Calculated properties

reaction MoH2Cp2* → MoH2(Cp)* + (Cp)* on Mo(321)
functional: optB88-vdW//rev-vdW-DF2
remark: the same calculation in rev-vdW-DF2 missed its lab check; the saddle has no imaginary mode on a rigid slab; it probably has a faster way to split; the top lies below the separated reactants or products
ETS − EIS, with the adsorbed reactant as initial state: -0.02 eV
ETS − E(gas-phase reactant): -4.33 eV

cyclo[C(C(CH3)2)CHCHC(CH3)CHCH]_ad → cyclo[C(C(CH2)(CH3))CHCHC(CH3)CHCH]_ad + H_ad on the (0001) surface of Ru
functional: rev-vdW-DF2
remark: this method missed its lab check
ETS − EIS, with the adsorbed reactant as initial state: 0.64 eV

bond scission of adsorbed CH2CH that gives CH2C* and H* on rhodium (211)
functional: rev-vdW-DF2
remark: this method missed its lab check
ETS − EIS, with the adsorbed reactant as initial state: 0.30 eV